When As incorporated on the Si sublattice adjacent to a Si-site vacancy in α-quartz silicon(IV) oxide in P3221, no. 154 (charge 0, spin 1/2, about C1 symmetry, nucleus: O with 2 Si at 1.67 Å, part of the defect, 2.88 Å from the atom with the most spin) is calculated with HSE06, the isotropic ¹⁷O hyperfine coupling a is 0.59 MHz, the axial ¹⁷O hyperfine coupling b (A∥ = a + 2b) is -0.33 MHz, the quadrupole coupling eQVzz/h of ¹⁷O is -7.93 MHz, the field-gradient asymmetry η is 0.03 and the net spin on the atom (in its Voronoi cell) is -0.001 electrons. We ran PBEsol on HSE06 geometries on a Zr-site vacancy in monoclinic zirconium(IV) oxide (charge -1, spin 1/2, about C1 symmetry, nucleus: O with 3 Zr at 2.06 to 2.11 Å, 2.89 Å from the atom with the most spin) (remark: the state is in doubt) and found that its isotropic ¹⁷O hyperfine coupling a is -3.46 MHz, its axial ¹⁷O hyperfine coupling b (A∥ = a + 2b) is -3.25 MHz, its quadrupole coupling eQVzz/h of ¹⁷O is 0.81 MHz and its net spin on the atom (in its Voronoi cell) is 0.020 electrons. When Si incorporated on the Ga sublattice adjacent to a F interstitial defect in indium gallium zinc oxide (InGaZnO4) in P2/m, no. 10 (Ga and Zn ordered in rows, charge +1, spin 1/2, about C1 symmetry, nucleus: O with 1 Ga at 1.87 Å and 2 Zn at 1.96 to 2.05 Å, 2.25 Å from the atom with the most spin) is calculated with PBEsol on HSE06 geometries (remark: a lower, rearranged state exists), the isotropic ¹⁷O hyperfine coupling a is -58.8 MHz, the axial ¹⁷O hyperfine coupling b (A∥ = a + 2b) is -52.6 MHz, the quadrupole coupling eQVzz/h of ¹⁷O is -4.04 MHz and the net spin on the atom (in its Voronoi cell) is 0.332 electrons. We ran PBEsol on HSE06 geometries on C incorporated on the Al sublattice adjacent to a H interstitial defect in alpha-aluminum(III) oxide (charge +1, spin 1/2, about C1 symmetry, nucleus: O with 1 C at 1.40 Å and 1 Al at 1.99 Å, 1.4 Å from the atom with the most spin) (remark: this charge is never the stable one) and found that its isotropic ¹⁷O hyperfine coupling a is -14.2 MHz, its axial ¹⁷O hyperfine coupling b (A∥ = a + 2b) is -12.3 MHz, its quadrupole coupling eQVzz/h of ¹⁷O is -8.05 MHz and its net spin on the atom (in its Voronoi cell) is 0.064 electrons. When Mo incorporated on the Hf sublattice in monoclinic hafnium(IV) oxide in P21/c, no. 14 (charge -2, spin 1, about C1 symmetry, nucleus: O with 3 Hf at 2.07 to 2.12 Å, 2.65 Å from the atom with the most spin) is calculated with DD-PBE0 on HSE06 geometries (remark: this charge is never the stable one), the isotropic ¹⁷O hyperfine coupling a is -19.7 MHz, the axial ¹⁷O hyperfine coupling b (A∥ = a + 2b) is -2.82 MHz, the quadrupole coupling eQVzz/h of ¹⁷O is 1.53 MHz and the net spin on the atom (in its Voronoi cell) is 0.052 electrons. When Fe incorporated on the Hf sublattice in ordered Hf0.5Zr0.5O2 in Pc, no. 7 (polar orthorhombic phase, Hf and Zr in alternate (001) planes, charge -1, spin 5/2, about C1 symmetry, nucleus: O with 1 Fe at 2.10 Å, 2 Zr at 2.13 to 2.29 Å and 1 Hf at 2.23 Å, 2.1 Å from the atom with the most spin) is calculated with r2SCAN on HSE06 geometries (remark: in a test radical the isotropic part was over 25% off the all-electron value), the isotropic ¹⁷O hyperfine coupling a is -10.6 MHz and the axial ¹⁷O hyperfine coupling b (A∥ = a + 2b) is -2.48 MHz. When N incorporated on the O sublattice in monoclinic gallium sesquioxide (charge 0, spin 1/2, on the O site with 3 Ga at a mean 1.87 Å, about Cs symmetry, nucleus: O with 3 Ga at 1.84 to 1.95 Å, 2.95 Å from the atom with the most spin) is calculated with r2SCAN on HSE06 geometries (remark: in a test radical the isotropic part was over 25% off the all-electron value), the isotropic ¹⁷O hyperfine coupling a is -5.67 MHz and the axial ¹⁷O hyperfine coupling b (A∥ = a + 2b) is -5.13 MHz.